DFT results

Be-substituted GaN (P63mc, Ga-site dopant fraction 2.78%, dopant concentration 1.2×10²¹ cm⁻³), neutral dopants in a periodic supercell, undoped r2SCAN lattice parameters, without SOC by TASK on r2SCAN geometries (remark: the same calculation in HSE06 missed its lab check) → theoretical change in the band gap on doping (between the host-like band edges) 0.010 eV
diamond-structure Ge (Fd-3m) in which In replaces 0.463% of the atoms (N_In = 2.0×10²⁰ cm⁻³), neutral dopants in a periodic supercell, undoped r2SCAN lattice parameters, without SOC, CBM taken at L by LAK on r2SCAN geometries (remark: the same calculation in HSE06 missed its lab check) → theoretical change in the band gap on doping (between the host-like band edges) -0.030 eV